DFT results

Crystal  Space group  Theory  ΔH_f [eV per atom]
K4LiPa3Te8  R-3m  r2SCAN+rVV10  -1.20
Sr2FeSnO6  P4/mmm  r2SCAN+U  -2.34